First-principles data

RuSn3Y (I4mm, #107) / r²SCAN / free-carrier plasma energy without interband screening 3.62 eV / lowest bare plasma energy over all polarisations 3.11 eV / first (lowest) plasmon energy 14.67 eV / opaque-surface solar absorptance α_sol 44 % / daylight transmission at 10 nm thickness 21 % / width of the hyperbolic region 0.00 eV
TaVB4 (P6/mmm) / r²SCAN / mean imaginary part of the interband dielectric function from 800 to 2500 nm 64
MnN3Sr2 (P-1, #2) / r2SCAN shifted to the HSE06 gap / calculated blueshift of the absorption onset from the bandgap 0.01 eV / direct absorption onset at α = 10 μm⁻¹ 2.11 eV / absorption coefficient at 589 nm from direct transitions 9.8 per μm / photovoltaic efficiency limit of a 0.5 μm film from direct optical transitions 28.0 %
KO6Os2 (P-1, #2) / r²SCAN / single-crystal elastic constant C45 6.4 GPa / single-crystal elastic constant C46 -3.6 GPa / single-crystal elastic constant C56 -11.4 GPa
C10H16Cl2Si2 (P21/c, #14) / r2SCAN+rVV10 / volume 10.9 A^3/atom
RuV3 (Cmcm, #63) / r²SCAN (remark: metallic, and in good metals electrons carry most of the heat) / electronic thermal conductivity from the Wiedemann–Franz law at room temperature 69 W/(m K) / ratio of bulk to shear moduli (K/G) 2.49 / longitudinal elastic wave velocity (vl) 6.78 km/s / transverse speed of sound 3.47 km/s / average sound velocity 3.89 km/s / θD 490 K / lower limit of lattice thermal conductivity 1.4 W/(m K)
F3KRb2 (Immm, #71) / r2SCAN + spin-orbit coupling / SOC-induced valence-band spin splitting 0.00 meV / valence-band spin-splitting coefficient α 0.00 eV Å / energy separation of the spin-split conduction bands 0.00 meV / CB spin-splitting coefficient α 0.00 eV Å
Au3InSr4 (Pmm2, #25) / r²SCAN / calculated Eg (with SOC) 0.00 eV
AlMn3Pd4 (I4/mmm, #139) / r²SCAN / 400–700 nm absorption cross section per volume of a sphere in water in the small-particle limit 14 μm²/μm³ / 700–1350 nm absorption cross section per volume of a sphere in water in the small-particle limit 4.7 μm²/μm³
CrTiAsO6 (P-31c) / r2SCAN+U / average atomic basin volume of chromium from Bader analysis 8.1 Å3 / average atomic basin volume of titanium from Bader analysis 6.7 Å3 / average atomic basin volume of arsenic from Bader analysis 5.8 Å3 / average atomic basin volume of oxygen from Bader analysis 11.3 Å3
MgAgAs (F-43m) / r²SCAN / average atomic basin volume of magnesium from Bader analysis 6.7 Å3 / average atomic basin volume of silver from Bader analysis 23.6 Å3 / average atomic basin volume of arsenic from Bader analysis 31.7 Å3
C14H10Cl2O2 (P-1, #2) / r2SCAN+rVV10 shifted to the HSE06 gap / refractive index at 589 nm at 37° to the c axis 1.62 / RI at 589 nm (vibration direction 30° from b) 1.93 / refractive index at 589 nm in a direction 26° from the a axis 2.02
Se6SnTl2U2 (C2/m, #12) / r2SCAN+rVV10 / Se 4p PDOS at EF (states/eV/Se atom) 0.040
MnScInBr6 (P312) / r2SCAN+U+rVV10 / largest sphere-integrated spin magnetic moment 4.55 μ_B
AsCuIrO6 (C2/c, #15) / r2SCAN+U / Cu 3d electron count per atom (filled states) 9.2 / occupied Cu 3d band centre relative to the VBM -4.17 eV / Ir 5d electron count per atom (filled states) 6.4 / occupied Ir 5d band centre relative to the VBM -4.19 eV / As 4s electron count per atom (filled states) 0.7 / occupied As 4s band centre relative to the VBM -10.15 eV
GeIrSe4 (C2/m) / r2SCAN+rVV10 / 400–700 nm absorption cross section per volume of a sphere in water in the small-particle limit 7.9 μm²/μm³ / 700–1350 nm absorption cross section per volume of a sphere in water in the small-particle limit 7.3 μm²/μm³